DFT results

Q: What does GGA-PBEsol give for Nb<sub>3</sub>CO<sub>2</sub> (P-3m1, #164) (using the Nb<sub>3</sub>CN<sub>2</sub> cell parameters)?
A: The mean distance to the nearest neighbour is 2.155 Å and the mean distance from the O site to its 6 nearest neighbours is 2.213 Å.

Q: What does GGA-PBE give for a sheet of CdF2?
A: The calculated smallest direct gap is 3.834 eV.